{"formula": "Si:HfO2 in the non-polar Pbcn phase, 6.25% Si on cation sites", "case": "in-plane lattice fixed to the polar phase's (001) plane at -1% biaxial strain, most stable orientation of this phase, one Hf30Si2O64 special quasirandom structure", "xc": "r²SCAN+rVV10", "average Bader charge of Si [e]": 3.30, "average Bader charge of Hf [e]": 2.74, "average Bader charge of O [e]": -1.39}
{"formula": "Si-doped m-ZrO2 (P21/c), 6.25 cat% Si", "case": "in-plane lattice fixed to the polar phase's (001) plane at -3% biaxial strain, most stable orientation of this phase, one Zr30Si2O64 special quasirandom structure", "xc": "r²SCAN+rVV10", "average Bader charge of Si [e]": 3.30, "average Bader charge of Zr [e]": 2.67, "average Bader charge of O [e]": -1.36}